Simulation summary

| formula | space group | system | method | result |
|---|---|---|---|---|
| hexagonal V-W compound V₂W | P6₃/mmc | (101̄0) facet, 8.5-Å-thick slab | DFT-HSE06 | vacuum work function 4.53 eV |
| monoclinic scandium indium hafnium nitride ScIn₂Hf₄N₇ | C2/m | - | DFT-r2SCAN | cell parameter a 14.08 Å; cell length b 3.216 Å; c lattice constant 7.936 Å |
| hexagonal Na₃P₂SbSr₃ | P6̄2m | - | DFT-r2SCAN | m_h* (harmonic average over directions) 0.432 m_e |
| Mg2Rh2Si | P4/mbm | - | DFT (LDA) | calculated VBM–CBM gap 0.00 eV |
| tetragonal gadolinium thallium telluride GdTl₉Te₆ | I4/m | - | v2-sregTM | highest spin magnetic moment among all atomic sites 6.783 μB |
| orthorhombic lanthanum tin germanide La₅Sn₂Ge | Pbam | (010) facet, 12.7-Å-thick slab | vdW-DF2 | vacuum work function 2.38 eV |
| NbRh | P4/mmm | Pd substituting for Rh, 12.5% Pd | HSE12s | near-Fermi-level density of states (DOS, window half-width ≈ 0.4 eV) 0.685 states/eV per atom |
| orthorhombic Hf-Al compound Hf₄Al₃ | Cmmm | neutral vacancy on the Hf sublattice (15-fold site), 28-atom supercell | rev-vdW-DF2 | near-Fermi-level density of states (DOS, window half-width ≈ 0.4 eV) 0.655 states/eV per atom |
| trigonal barium bismuth selenide Ba₂Bi₂Se₅ | P3̄m1 | - | r²SCAN+D3(BJ) | cell parameter a 4.377 Å; c lattice constant 17.29 Å |
| rhombohedral lead scandium oxide Pb₃Sc₄O₉ | R3̄m | - | B1WC | calculated VBM–CBM gap 3.36 eV |
| In3S4 | Fd-3m | Ni substituting for In (4-fold site), 16.7% Ni | DFT-HSE06 | total spin moment per cell 1.072 μB; highest spin magnetic moment among all atomic sites 0.968 μB |
| cubic Zr-Ir-Zn compound ZrIr₂Zn | Fm3̄m | (110) facet, 4.4-Å-thick slab | HSE12+SOC | calculated VBM–CBM gap 0.00 eV |
| tetragonal AlBCu₂Se₄ | I4̄ | (100) facet, 10.8-Å-thick slab | DFT-HSE06 | surface energy σ 0.84 J m-2 |
| Hf4ZrS5Se5 | P3m1 | I substituting for Se (site 4 of 5), 1 in 15 | rVV10 | calculated occupied-unoccupied gap 0.000 eV |
| cubic FeMoO₄ (iron(II) molybdate) | F4̄3m | - | DFT-r2SCAN | cell parameter a 8.478 Å |
| tetragonal yttrium antimonide Y₂Sb | I4/mmm | (100) facet, 8.7-Å-thick slab | HISS+SOC | near-Fermi-level density of states (DOS, window half-width ≈ 0.2 eV) 0.929 states/eV per atom |